DFT results

Formula	Symmetry	Functional	Result
Ba2Ag3Zn4Sn	P-4m2	DFT-r2SCAN	reflectance at 450 nm 62 %; reflectance at 550 nm 68 %; reflectance at 633 nm 68 %; reflectance at 650 nm 68 %
B20 manganese monogermanide	-	DFT-r2SCAN	magnitude of e²qQ/h at the Ge site 43.8 MHz; position of the highest-frequency peak in the germanium NQR spectrum 7.26 MHz
lanthanum yttrium nickel phosphide (LaYNi$_{2}$P$_{2}$)	P-3m1, trigonal	DFT-r2SCAN	bare intraband plasma frequency ħω_p 3.32 eV; smallest eigenvalue of the unscreened plasma frequency tensor 1.88 eV; lowest plasmon energy 15.01 eV; absorptance averaged over the solar spectrum in the opaque limit 54 %; visible light transmittance of a 10 nm film 38 %; hyperbolic bandwidth 0.23 eV
Mg$_{3}$FePt$_{4}$ intermetallic	P4/mmm, tetragonal	DFT-r2SCAN	density of states at the Fermi energy 0.30 per eV per atom
BaCuSi$_{4}$O$_{10}$ (Han blue)	P4/ncc, tetragonal	DFT-r2SCAN	bulk modulus B 93 GPa
NaC$_{3}$H$_{2}$O$_{3}$N$_{3}$·H$_{2}$O	P-1, triclinic	r²SCAN+rVV10	effective mass of electrons in the layer plane 5.3 mₑ; DOS effective mass m$_{d}$* of the conduction band 7.3 mₑ; N$_{C}$ (300 K) 5e+20 per cm³; energy difference between the first and second conduction bands 0.11 eV; valence-band hole effective mass 18 mₑ; hole effective mass parallel to the layers 20 mₑ
C$_{11}$H$_{9}$NO$_{4}$	P-1, triclinic	r²SCAN+rVV10 shifted to the HSE06 gap	n(0) 1.83; optical dielectric constant 3.33; n at 589 nm 1.91; Δn(λ → ∞) 0.397; birefringence at a wavelength of 589 nm 0.497; ν$_{d}$ 11
FeRh$_{3}$Zn$_{2}$ intermetallic	P4/mmm, tetragonal	DFT-r2SCAN	absorptive part of the interband relative permittivity at 3 eV 15; absorptive part of the interband relative permittivity at 5 eV 5.3
gadolinium chromium silicide (GdCr$_{2}$Si$_{2}$)	I4/mmm, tetragonal	DFT-r2SCAN	number of 5d electrons per gadolinium atom in filled states 2.3; centre of gravity of the occupied Gd 5d states with respect to the Fermi energy -2.46 eV; number of 4f electrons per gadolinium atom in filled states 7.0; centre of gravity of the occupied Gd 4f states with respect to the Fermi energy -4.90 eV; number of 3d electrons per chromium atom in filled states 5.0; centre of gravity of the occupied Cr 3d states with respect to the Fermi energy -1.96 eV
Mg$_{4}$Ru$_{2}$GeSi	P-6m2, hexagonal	DFT-r2SCAN	C$_{abs}$/V of a small sphere in water (400–700 nm) 20 μm²/μm³; C$_{abs}$/V of a small sphere in water (700–1350 nm) 6.9 μm²/μm³
sodium cerium palladium selenide (NaCePdSe$_{3}$)	P2$_{1}$/m, monoclinic	r²SCAN+rVV10	absorptive part of the interband relative permittivity at 0.5 eV 6.0; absorptive part of the interband relative permittivity at 0.75 eV 5.6; absorptive part of the interband relative permittivity at 1 eV 7.9; absorptive part of the interband relative permittivity at 1.25 eV 7.2; absorptive part of the interband relative permittivity at 1.5 eV 7.1; absorptive part of the interband relative permittivity at 2 eV 6.5
W$_{3}$Mo intermetallic	P2/m, monoclinic	DFT-r2SCAN	interband ε$_{2}$ averaged over 800–2500 nm 21
Sc$_{2}$ZrAu$_{4}$Zn$_{2}$ intermetallic	Amm2, orthorhombic	DFT-r2SCAN	Sc 3d projected DOS at the Fermi level (states/eV per Sc atom) 1.02; Zr 4d projected DOS at the Fermi level (states/eV per Zr atom) 1.24; Au 5d projected DOS at the Fermi level (states/eV per Au atom) 0.066; Zn 3d projected DOS at the Fermi level (states/eV per Zn atom) 0.009
indium aluminum boride (InAl$_{2}$B$_{28}$)	P1, triclinic	DFT-r2SCAN	number of 2p electrons per boron atom in filled states 2.4; centre of gravity of the occupied B 2p states with respect to the Fermi energy -5.78 eV
thallium barium niobium selenide (TlBaNbSe$_{4}$)	P2$_{1}$/m, monoclinic	r²SCAN+rVV10	minimum Nb–Se interatomic distance 2.39 Å; minimum Ba–Se interatomic distance 3.27 Å; minimum Tl–Se interatomic distance 3.35 Å
BaPrCuTe3	Cmcm	r²SCAN+rVV10 shifted to the HSE06 gap	n$_{a}$(589 nm) 3.30; refractive index along the b axis at 589 nm 3.10; index of refraction along c at a wavelength of 589 nm 3.39
cadmium technetium chloride (CdTcCl$_{6}$)	P-31m, trigonal	DFT-HSE06	calculated bandgap 2.99 eV
scandium indium sulfide (ScInS$_{3}$)	Cmc2$_{1}$, orthorhombic	r²SCAN+rVV10	m$_{e}$* along a 0.67 mₑ; c-axis electron effective mass 1.1 mₑ; m$_{e}$* along b 5.6 mₑ
La$_{2}$AgSbS$_{5}$	Cmc2$_{1}$, orthorhombic	DFT-HSE06	calculated bandgap 0.86 eV
strontium scandium zirconium arsenide (Sr$_{3}$ScZr$_{2}$As$_{6}$)	C2/m, monoclinic	r²SCAN+rVV10	CIELAB lightness L* 69; color coordinate a* -3; CIE b* 14; CIELAB chroma C* 15
magnesium rhodium gallium silicide (Mg$_{4}$Rh$_{2}$GaSi)	P-6m2, hexagonal	DFT-r2SCAN	real part of the dielectric constant at a wavelength of 633 nm -0.54; Im(ε) at 633 nm 17
titanium iridium silicide (Ti$_{4}$Ir$_{7}$Si$_{6}$)	Im-3m, cubic	DFT-r2SCAN	absorptive part of the interband relative permittivity at 3 eV 20; absorptive part of the interband relative permittivity at 5 eV 11
Ca$_{5}$MnPb$_{3}$ intermetallic	P6$_{3}$/mcm, hexagonal	DFT-r2SCAN	density of states at the Fermi energy 0.32 per eV per atom
NbMn$_{2}$Pt$_{9}$ intermetallic	P4/mmm, tetragonal	DFT-r2SCAN	μ$_{0M}$ 0.63 T; spin polarization at the Fermi level 21 %